Calculated properties

a-In-Zn-O (cation ratio In:Zn = 2:1), In atom (with a share of the trapped electrons; neighbours O at 2.10, 2.12, 2.15 and 2.16 Å; nearest metal In at 2.80 Å; 2.28 Å from the defect) at an O vacancy (charge 0; the missing O was bonded to 3 In; nearest metals In at 1.7 Å, In at 2.3 Å, In at 2.5 Å, In at 3.0 Å and In at 3.2 Å) / r2SCAN (remark: a learned potential made the glass; the structure isn't a minimum in HSE06) / increase in s-electron count within the atomic sphere relative to the same atom without the defect: 0.07
beta-Ga2O3 in C2/m, vacancy of Ga next to interstitial H, on the Ga site with 4 O neighbours at a mean 1.84 Å, net spin 1 μB at charge -1 and 0 μB at charge -2, in a metastable form at charge -1 / DD-r2SCAN + one-dimensional multiphonon theory with HSE06 coupling (remark: the host also self-traps holes; from an extrapolated curve; such values missed their lab check badly, and real capture can be far faster) / σ_p (direct multiphonon, 300 K, q = -2): 6.7e-16 cm²